According to r2SCAN meta-GGA, the neutral point defect Va_La (next to 2 As and 4 Se) in La2AsSe in Pmmn, No. 59 (simulation box of 32 atoms) has a density of states within about 0.4 eV of the Fermi level of 0.318 states/eV per atom. According to BEEF-vdW, Al substituting for Zn in Pd7ZnSb2As2 in C2/m (1 in 4) has a density of states within about 0.4 eV of the Fermi level of 0.425 states/eV per atom. At the HSE12s level, the point defect As_O in infinite-layer SrCuO2 (1-in-16 replacement) shows a density of states within about 0.4 eV of the Fermi level of 0.141 states/eV per atom. At the r2SCAN meta-GGA level, Fr2NbF6 in P-3m1, No. 164 shows a density of states within about 0.4 eV of the Fermi level of 0.922 states/eV per atom. At the DFT-LDA level, Sb substituting for S in Ti2N2S in P63/mmc (1 in 6) shows a density of states within about 0.4 eV of the Fermi level of 0.186 states/eV per atom. According to HSE06 hybrid DFT, Sr2AgSn5 in I4mm, No. 107 has a density of states within about 0.4 eV of the Fermi level of 0.353 states/eV per atom. According to r2SCAN+SOC, Cd substituting for In in Yb2InGe2 in P4/mbm (1 in 6) (remark: doubtful: the average over energy may be far from the value at the Fermi level itself, and can even change the other way) has a density of states within about 0.4 eV of the Fermi level of 3.905 states/eV per atom. According to r2SCAN meta-GGA, a neutral Sn vacancy (site 1 of 2) in beta-LiSn in I41/amd (24-atom cell) has a density of states within about 0.4 eV of the Fermi level of 0.301 states/eV per atom.